Computed values

Crystal & Space group & System & Method & Workfunction [eV] \\
\hline
Ca5Ga3(001) & I4/mcm, #140 & top layer 2 Ca, then CaGa2 & r²SCAN & 2.76 \\